DFT results

formula; space group; case; method; remark; result
diamond cubic Si; Fd-3m; C interstitial (C_i), charge +1, spin 1/2, about C2v symmetry; r2SCAN on HSE06 geometries; -; "spin population summed over all C atoms 0.54 electrons; spin population summed over all Si atoms 0.46 electrons"
a-InGaZnO4 (low density, 5.53 g/cc); -; "Zn atom (bonded to 5 O; 3.37 Å from the defect) at interstitial H (charge -1; as H on metal; nearest metals In at 1.8 Å, In at 2.0 Å, In at 3.3 Å, Zn at 3.4 Å and Ga at 3.4 Å)"; HSE06 on r2SCAN geometries; "such values missed their lab check; a learned potential made the glass; usually not the lowest form at this charge"; C_Q (e²qQ/h) of ⁶⁷Zn -11.4 MHz
single copper adatom on Ta(110) whose surface layer is a quarter Ge; -; -; RPBE; "the same calculation in r2SCAN+rVV10 missed its lab check on metal adatoms; the clean slab's structure differs between functionals; the added element's arrangement is assumed"; energy change on adsorbing an isolated atom on the surface (negative if bound) -3.015 eV
gas-phase reaction AlMe2(OtBu) → AlMe2 + OtBu; -; -; a collision-limit estimate on PBE0-D3(BJ); not checked against measurements; "log10 of an upper bound on the high-pressure rate constant in s⁻¹ at 200 °C -32.4; log10 of an upper bound on the high-pressure rate constant in s⁻¹ at 300 °C -23.3; log10 of an upper bound on the high-pressure rate constant in s⁻¹ at 400 °C -17.0"
a shorted capacitor of polar (Pca21) Hf0.5Zr0.5O2 (001) between LaO-ended LaNiO3(001) electrodes; -; 8 cation planes thick, ordered alloy, cubic perovskite LaNiO3 strained to fit the film, abrupt single-domain model, polarization counted from cubic fluorite; RPBE on r2SCAN+rVV10 geometries; "the same calculation in HSE06 missed its lab check; the electrode is strained by up to 6.2%; an electrode reconstructed"; "Schottky barrier for electrons ΦBn (P away from the contact) 2.73 eV; electron barrier height for polarization directed toward the interface 2.43 eV; hole barrier Φh at the interface with negative bound polarization charge 1.39 eV; hole barrier height for polarization directed toward the interface 1.69 eV"
cyclo[CH2CHCHCHCH2CHCHCH] adsorbed on Al-terminated θ-CuAl2(001); -; -; r2SCAN+rVV10//rev-vdW-DF2; the same calculation in rev-vdW-DF2 missed its lab check; energy of formation from CH4(g) and H2(g) 8.57 eV
Mo; Im-3m; substitutional Zn on the Mo site at the maximum of the generalized stacking fault energy (GSFE) curve for 1/2[11-1] slip on the (112) plane; RPBE on r2SCAN geometries; not checked against measurements; E_seg at the site nearest the fault plane, negative for binding -0.591 eV
the aqueous cleavage of the Si-O bond of SiF3-OPO(OH)2 (a cluster model of phosphosilicate glass) by water (helped by H3PO4); -; 3 further explicit waters, etchant at 1 mol/L, associative path; LC-ωPBE-D3(BJ)/SMD//B3LYP-D4; this method missed its lab check; "activation free energy at 25 °C (largest rise from the reactants or any earlier minimum) 29.0 kJ/mol; log10 of the reaction rate per bond in 1/s from the Eyring equation at 25 °C with 1 M etchant 7.7"
Hf(OMe)4 adsorbed on TiN(111), with a full layer of NH in the places of the next N; -; coverage 1.08 per nm², intact; r2SCAN+rVV10; an idealized termination; "shortest interfacial Hf-N bond, adsorbate Hf to substrate N 2.38 Å; shortest interfacial Hf-H bond, adsorbate Hf to substrate H 2.35 Å; minimum H-bond length, surface N-H···O (H···acceptor distance) 1.75 Å; largest-magnitude change in Hf-O bond length on adsorption (signed) 0.155 Å; largest-magnitude change in C-O bond length on adsorption (signed) 0.011 Å"
(101) face of alpha-cristobalite SiO2 carrying 4.9 hydroxyls per square nanometre as single silanols; -; "Zr atom (in C4H14N3Zr; bonded to 3 N, and to 2 O of the surface) of the adsorbed product of the step O-Zr(NMe2)3* + NH3 → O-Zr(NH2)(NMe2)2* + HNMe2 (earlier: Zr(NMe2)4 binds at O-H and loses NMe2 as HNMe2), coverage 0.61 per nm²"; HSE06 ΔSCF on r2SCAN+rVV10 geometries; "its lab check passed, but had no case like this; its calibration, in a metal, may not carry over; the product may have lower forms; less sure for a transition metal in a compound"; Zr 3d5/2 core ionization energy (relative to the vacuum level of the surface with no adsorbate, calibrated using one experimental peak) 186.24 eV
fcc Ir(110) with one adsorbed H atom per cell; -; 125 Å² surface cell; DFT (r2SCAN); -; average Ir-H bonding distance, added atoms to substrate atoms 1.59 Å
gas-phase reaction SnEt4 + HF → SnEt3F + C2H6; -; -; ωB97M-V//PBE0-D3(BJ); not checked against measurements; "reaction enthalpy change, ΔH_rxn (298 K) -103.8 kJ/mol; reaction free energy at 298 K and 1 bar -109 kJ/mol; reaction free energy at 500 K and 1 bar -113 kJ/mol; reaction free energy at 700 K and 1 bar -117 kJ/mol"
BHCl2 adsorbed on W(110); -; -; rev-vdW-DF2; this method missed its lab check on binding energies; "free energy of adsorption with harmonic vibrational contributions at 200 °C and 10 Pa -1.16 eV; free energy of adsorption with harmonic vibrational contributions at 300 °C and 10 Pa -0.90 eV; free energy of adsorption with harmonic vibrational contributions at 400 °C and 10 Pa -0.63 eV"
OH-terminated amorphous HfO2 (6.7 OH nm⁻²); -; "reaction HfCl4 → HfCl3* + Cl* at a full inhibitor layer of ethanethiol (bound by EtSH + OH* → C2H5S* + H2O; 3.3 per nm²), 1.19 nm² cell"; r2SCAN+rVV10; one patch of a glass that a learned potential made; "q_Bader of the reacting O atom at the transition state -1.31 e; q_Bader of the reacting Cl atom at the transition state -0.70 e"
amorphous In-Ga oxide (In:Ga = 1:1); -; "O atom (bonded to 1 In and 2 Ga; 3.20 Å from the defect) at an O vacancy (charge 0; the missing O was bonded to 1 In and 2 Ga; nearest metals Ga at 1.6 Å, In at 2.2 Å, Ga at 3.1 Å, Ga at 3.7 Å and In at 3.8 Å)"; HSE06 on r2SCAN geometries; "such values missed their lab check; a learned potential made the glass"; electric quadrupole coupling constant C_Q of the O-17 nucleus -5.62 MHz
beta-N4Si3; -; O-C pair (O_N–C_Si), charge +1, Cs symmetry; DFT (r2SCAN); -; "average distance between the defect C atom and 3 neighboring N atoms 1.395 Å; average distance between the defect O atom and 2 neighboring Si atoms 1.644 Å; net μ_spin 0 μ_B"
Ga-Zn-O in the amorphous phase (Ga:Zn at. ratio 1:1); -; "O atom (neighbours Ga at 1.87 Å (which has 4 O), Ga at 1.89 Å (4 O), Zn at 1.90 Å (4 O); 2.84 Å from the defect) at an O vacancy holding one H (charge +1; as H on metal; the missing O was bonded to 3 Ga; nearest metals Ga at 1.7 Å, Ga at 2.0 Å, Ga at 2.7 Å, Zn at 3.2 Å and Zn at 3.2 Å)"; r2SCAN ΔSCF; "not checked against measurements; a learned potential made the glass; without the cell's charged background, about 0.2 eV higher per unit of positive charge"; ΔBE(O 1s) relative to the O mean in the defect-free film 0.06 eV
gas-phase reaction Ir(iPr-amd)(CO)2 → Ir(iPr-amd)(CO) + CO; -; iPr-amd: N,N'-diisopropylacetamidinato; CCSD(T)//PBE0-D3(BJ); not checked against measurements; DH_298 (bond dissociation enthalpy) 273.0 kJ/mol
CoSi; P213; Co on Si's site; r2SCAN + dilute-defect thermodynamics; not checked against measurements; effective defect formation energy in the stoichiometric compound at low temperature 1.12 eV
CH3C(CH2)CH3 ligand detachment from Rh(CH3C(CH2)CH3)(CO)2* to give Rh(CO)2* and CH3C(CH2)CH3* on the Al/Rh termination of RhAl(110); -; -; optB88-vdW//rev-vdW-DF2; this method puts whole depositions too far uphill; reaction energy at infinite separation of the adsorbed species 0.24 eV
H-covered CoSi2(111) surface with Si termination (atomic H adlayer); -; 1.12 nm² cell; rev-vdW-DF2; not checked against measurements; "average formation energy per adsorbate with respect to H2 gas, 21.5 adsorbates/nm² -0.09 eV; average formation energy per adsorbate with respect to H2 gas, 23.3 adsorbates/nm² -0.03 eV"
wurtzite GaN; P63mc; Li at the Ga position (Li_Ga), charge +1, spin 3/2, about Cs symmetry, nucleus: Ga with 4 N at 1.93 to 1.96 Å, 1.96 Å from the atom with the most spin, mean of 2 alike; r2SCAN on HSE06 geometries; "a lower, rearranged state exists; the ground state is unsure"; "CQ(⁶⁹Ga) 10.6 MHz; net unpaired spin inside the atomic Voronoi polyhedron -0.005 electrons"
the gas-phase reaction Al(NHMe)3 → AlH(NHMe)2 + HN=CH2; -; -; r2SCAN-D4//PBE0-D3(BJ); not checked against measurements; reaction enthalpy change, ΔH_rxn (298 K) 184.7 kJ/mol
SF6 adsorbed on amorphous Al2O3 with 7.2 OH per nm²; -; coverage 0.90 per nm², intact; HSE06-D3//r2SCAN+rVV10; "not checked against measurements; one small patch, and a learned potential made the glass; the surface is metastable, as it has a lower form; a bond of the surface opens"; Ead (negative values indicate attraction to the surface) -0.39 eV
a free-standing (110) film of 8 cation layers cut from monoclinic (P21/c) Hf0.5Zr0.5O2; -; Hf and Zr in alternate planes, 1×2 cell, bare; r2SCAN+rVV10; not checked against measurements; "avg. O bond length (O CN = 2, higher-E_vac side) 1.98 Å; average Bader charge of 2-fold cation-coordinated oxygen at the higher-vacuum-level surface -1.25 e; avg. O bond length (O CN = 3, higher-E_vac side) 2.11 Å; average Bader charge of 3-fold cation-coordinated oxygen at the higher-vacuum-level surface -1.31 e"
gaseous LaCl2Br; -; name: bromodichlorolanthanum; r2SCAN-D4//ωB97X-D3(BJ); -; vertical ionization energy 10.05 eV
SiH2Cl2 adsorbed on fluorinated rutile SnO2(110), with 4.7 terminal F and 4.7 bridging F per nm²; -; coverage 0.78 per nm², reacted: split into SiF2Cl2 (with F2 from the surface, unbound) and H2 (unbound), 2 Si-H bonds opened and 1 H-H bond formed; rev-vdW-DF2//r2SCAN+rVV10; "not checked against measurements; electrons probably enter the slab's conduction band, so it's sensitive to the cell and method; depends on the slab's thickness; other products may be lower"; ΔE_ads, reactive, from the gas phase (exothermic < 0) -2.57 eV
clean Rh(111) surface; -; Hf atom (bonded to 4 Cl, and to 3 Rh of the surface) of intact adsorbed HfCl4, coverage 1.01 per nm²; r2SCAN+rVV10; -; "d_min(Hf–Cl) 2.34 Å; maximum Hf–Cl bond length 2.51 Å; shortest Hf–Rh_surf bond distance 2.47 Å; longest Hf–Rh(surf) bond length 3.21 Å; height above the topmost non-hydrogen atom of the adsorbate-free surface 2.3 Å"
polar orthorhombic (Pca21) Hf0.5Zr0.5O2 with La on 18.8% of the cation sites and compensating vacancies on 4.69% of the O sites; -; stress-free, one quasi-random Hf13Zr13La6O61 cell; r2SCAN+rVV10; the polar phase is strongly distorted; "volume/cation 35.39 Å^3; avg. polar displacement of anions vs. ideal fluorite lattice sites 0.147 Å"
reaction Ru(EtCp)(dmpd)* → Ru(cyclo[C(CHCH3)CHCHCHCH])(dmpd)* + H* on Ru(10-11); -; dmpd: 2,4-dimethylpentadienyl; harmonic transition-state theory on optB88-vdW//rev-vdW-DF2; "the same calculation in rev-vdW-DF2 missed its lab check on barriers; close to its periodic image, so may depend on the cell's size"; lg(k_rev/s⁻¹) at 300 °C, site-normalised, unit coverages -16.3
monoclinic (P21/c) HfO2 with Ca on 9.38% of the cation sites and compensating vacancies on 4.69% of the O sites; -; stress-free, one quasi-random Hf29Ca3O61 cell; DFT (LDA); not checked against measurements; computed band gap (counting any defect levels) 3.43 eV
vitreous MgSiO3; -; reaction Si-O + HF → Si-F + H-O of one molecule with one Si-O bond, mean over 3 typical bonds; PBE0-D3(BJ) on r2SCAN+rVV10 geometries; "barely checked against measurements; a learned potential made the glass; probably about 0.2 eV too low, to judge by coupled cluster on molecules; the search is unsure in glasses with a metal; many such bonds gave no path; at some sites the attacked bond doesn't fully break; at some sites a higher saddle may lie on the way; at some sites it includes the molecule's move from another atom, where it may react more easily"; activation energy relative to the molecule's lowest-energy state next to the bond 1.42 eV